Calculations on Zr2InSe4 [P2/m] with MACE-MPA-0 (machine-learned potential) yield a bulk modulus of 28 GPa. Calculations on HfTiSi4 [F222] (-1.2% biaxial strain in the (001) plane) with DFT-r2SCAN yield a volume of 14.7 Å³ per atom. With BEEF-vdW, we obtain for Ni3Cd [I4/mmm] (spin-paired calculation) a computed band gap of 0.00 eV. Calculations on CaLaFe4Ge4 [P4/mmm] (on the lattice of CaLaRu4Ge4) with DFT-HSE06 yield a computed band gap of 0.00 eV. With MS2, we obtain for Ru3Ge [Pm-3m] (remark: doubtful) a formation energy of 0.19 eV per atom. Calculations on Cr2W5 [C2/m] (-1.2% biaxial strain in the (010) plane) with DFT-r2SCAN yield a longest distance from W to its first shell of neighbours of 3.121 Å and a strain normal to the (010) plane of 0.909 %. With rSCAN, we obtain for B3P2As [P3m1] a hole mass (harmonic mean over directions) of 0.251 m_e. Calculations on Ga3AuO6 [P-1] (lattice fixed to that of Sc3AuO6) with DFT-HSE06 yield a computed smallest direct gap of 3.128 eV. With DFT (LDA), we obtain for Co3Cu5 [P4/mmm] a density of states within about 0.2 eV of the Fermi level of 0.911 states/eV per atom, a spin polarisation near the Fermi level of -62.75 % and a largest spin moment on one atom of 1.570 μB. Calculations on WNi5Al4 [P4/mmm] ((001)-plane biaxial strain: -3%) with DFT-r2SCAN yield a strain normal to the (001) plane of 4.767 %. Calculations on Ca2Ru3O8 [C2/m] with HSEsol (remark: doubtful: the cell isn't fully relaxed) yield a net magnetic moment of 0.31 μB per atom. With r2SCAN+rVV10, we obtain for Ge [P43212] (+1% biaxial strain in the (001) plane) a computed smallest direct gap of 0.648 eV. With DFT-r2SCAN, we obtain for VCrIr6 [P4/mmm] a density of states within about 0.2 eV of the Fermi level of 0.665 states/eV per atom, a spin polarisation near the Fermi level of 37.57 %, a largest spin moment on one atom of 2.422 μB and an orbital moment of the most magnetic element of 0.032 μB. With HSE06+D3, we obtain for C8H10BrNO [P-1] a computed band gap of 3.76 eV. With MACE-MPA-0 (machine-learned potential), we obtain for Sr5S4Se [C2/m] a formation energy of -2.13 eV per atom. With SCAN, we obtain for delta-WN [P-6m2] (remark: doubtful: it includes the strain energy of another functional's geometry) a formation energy of -0.05 eV per atom. In experiments on it, the formation enthalpy is -24.5 kJ/mol (δ, WC-type, 298 K). With EAM (force field), we obtain for ZrPt5Ag2 [I4/mmm] a lowest optical phonon at the zone centre (negative if imaginary) of 53.55 cm⁻¹. With DFT-PBEsol, we obtain for In2Ga2NAs3 [P3m1] a reflectance at 589 nm of 35.06 %, a refractive index at 589 nm of 3.745, an extinction coefficient at 589 nm of 0.744, a refractive index at 193 nm of 1.286 and an extinction coefficient at 193 nm of 2.389. Calculations on NaMgSb [P4/nmm] (uniaxial [110] strain of +1%) with DFT-PBEsol yield a computed band gap of 1.02 eV. With DFT-PBEsol, we obtain for Pb2CdSn3S6 [C2/m] an onset of strong absorption (10 per μm) of 1.264 eV, a reflectance at 589 nm of 51.12 %, a refractive index at 589 nm of 4.841, an extinction coefficient at 589 nm of 2.344, a refractive index at 193 nm of 1.085 and an extinction coefficient at 193 nm of 1.677. With MEAM (force field), we obtain for SiC [P-4m2] (ε_biax = +1% in the (001) plane, all other strains zero) an energy relative to the unstrained cell of 3.249 meV/atom and a mean in-plane stress, positive in tension of 4.924 GPa. With SCAN+rVV10, we obtain for CTe2 [P-3m1] a density of states within about 0.2 eV of the Fermi level of 0.568 states/eV per atom, a mean Fermi velocity of 7.354 10⁵ m/s and an energy relative to the Pa-3 structure of 119.3 meV/atom. Calculations on Pd2PtAuZn [Cmcm] with r2SCAN+SOC yield a volume of 15.0 Å³ per atom. Calculations on C6HCl2N3O6 [C2] (at 1.5 GPa) with HSE06+D3 yield a computed smallest direct gap of 3.847 eV. With PET-OMAD-S (machine-learned potential), we obtain for La3Cu3Bi4 [I-43d] (uniaxial [110] strain of +2%) a volume of 25.0 Å³ per atom. With DFT-HSE06, we obtain for MgZnBi4Se8 [R3m] (lattice fixed to that of MgZnIn4Se8) a mean distance to the nearest neighbour of 2.652 Å and a mean distance from the Bi site to its first shell of neighbours of 2.870 Å. Calculations on C6H6ClN [P21/m] with r2SCANh yield a computed band gap of 4.73 eV. Calculations on LiNbO2 [P6_3/mmc] (uniaxial [1-100] strain of -1.5%) with DFT-HSE06 yield a mean electron effective mass of 1.41 electron masses. Calculations on Zr2NbSb [P4/mmm] with DFT-r2SCAN yield a density of states within about 0.2 eV of the Fermi level of 0.557 states/eV per atom and a mean Fermi velocity of 4.256 10⁵ m/s. Calculations on 2H-WS2 (+2.4% shear deformation between [1-100] and [0001]) with HSE06+D3 yield a mean distance to the nearest neighbour of 2.390 Å, a shortest distance from W to its first shell of neighbours of 2.390 Å and a longest distance from W to its first shell of neighbours of 2.392 Å. Calculations on Mo3Se2S2 [C2/m] with PET-OMat-S (machine-learned potential) yield a bulk modulus of 105 GPa. Calculations on Fr2NiF6 [Fm-3m] with DFT-PBEsol yield an elastic constant C44 of 6.78 GPa, a Poisson's ratio (Hill average) of 0.341, a longitudinal speed of sound in a polycrystal of 2.236 km/s, a transverse speed of sound in a polycrystal of 1.099 km/s and an elastic Debye temperature of 134.7 K.